Calculated properties

Calculations on ThPt (space group Cmcm) with r²SCAN yield a computed VBM–CBM gap of 0.0 eV. Measurements on it find a band gap of 0 eV (B_f, a metal, no gap).
With band alignment in G0W0 (on r2SCAN's bands), we obtain for the thortveitite-type indium germanate(110) surface an ionization energy (G0W0) of 9.28 eV and an EA (G0W0, most stable surface) of 4.73 eV.
With r2SCAN+rVV10, we obtain for pyrite-type NiS2 (space group Pa-3) (no spin) a calculated density of 4.71 g/cm³, a cohesive energy (E_coh) of 4.04 eV/atom and a N(E_F) of 0.715 per eV per atom. When NiS2 (vaesite, pyrite type, Pa-3) is measured, the density is 4.45 g/cm³ (X-ray density from cell).
Calculations on LaNbN2 (space group R-3m) with r²SCAN yield a computed VBM–CBM gap of 0.0 eV.
Calculations on the (110) surface of LiAuSb (space group F-43m) with r²SCAN yield a work function of 4.5 eV.
With r2SCAN+rVV10, we obtain for Ti2OsAu2 (space group I4/mmm) a calculated density of 14.40 g/cm³, an energy relative to the most stable decomposition products of 107 meV per atom, a cohesive energy (E_coh) of 5.72 eV/atom and a N(E_F) of 0.53 per eV per atom.
Calculations on BAs, doped with 10^19.4 cm⁻³ Be, grown at 900 °C with anion share 0.5 and 10^−3 bar of hydrogen, annealed at 575 °C with r2SCAN (remark: an upper limit) yield a log10 of the compensating charge concentration in cm⁻³ of 12.
With r2SCAN, we obtain for ZnO:Li,Si ([Li] = 10^15 cm⁻³, [Si] = 10^16 cm⁻³) grown at 800 °C with anion share 1 a position of the Fermi level at 300 K of 0.392 eV, an acceptor ionization energy E_A of 0.234 eV, a log10 of the solubility limit in cm⁻³ of 17.93 and a dopant supersaturation of 0.782 eV.